We ran r2SCAN-L on an Ag substitutional on Co (Ag_Co) in C15 NbCo2 (1/16 substitution) (remark: doubtful: it includes the strain energy of another functional's geometry) and found that its substitution energy is 1.98 eV.
When Nb substituting for Ta in TiTa2B4 (Immm) (1 in 10) is calculated with HSE06, the substitution energy is 0.02 eV.